DFT results

1. beta-PtI2 (space group P21/c), (010) surface, 8.5 Å film: DFT (PBEsol) average distance from each atom to its closest neighbor 2.587 Å, height difference between the highest and lowest nuclei in the film 5.816 Å, closest atom–atom distance 2.546 Å
2. CuPt-ordered GaAlAs$_{2}$ (11$\bar{2}$0) (space group R3m), 6.0-Å-thick slab: DFT (PBEsol) valence band maximum below the vacuum level 5.20 eV